First-principles data

NaBi2S3F in P2_1/m; r2SCAN; volume: 22.9 Å³ per atom
molybdenum chromium germanide (MoCr2Ge) in Ama2, -1% biaxial strain in the (010) plane; MACE-MPA-0 (machine-learned potential); volume: 13.1 Å³ per atom
Ta-Rh-Co-Zn compound TaRhCoZn in I-4m2; PBEsol; volume: 13.4 Å³ per atom
zinc gallium tin nitride (ZnGa2SnN4) in Pm; LDA; volume: 12.1 Å³ per atom